Computed values

BaGa<sub>4</sub>O<sub>7</sub> (No. 176) was studied in HSE06, where its theoretical energy gap equals 4.90 eV. Within r2SCAN, Y<sub>5</sub>AgZnBi (No. 69) is found to have a B<sub>0</sub> of 59 GPa. a (011)-oriented BaLaMgSbO<sub>6</sub> surface (No. 7) was studied in r2SCAN, where its surface formation energy equals 1.36 J/m^2. RbV<sub>4</sub>O<sub>10</sub> (No. 71) was studied in r2SCAN, where its volumetric mass density equals 2.39 g/cm³, its energy relative to competing phases equals 12 meV/atom, its crystal binding energy relative to isolated atoms equals 5.73 eV/atom and its D(E<sub>F</sub>) equals 0.12 per eV per atom.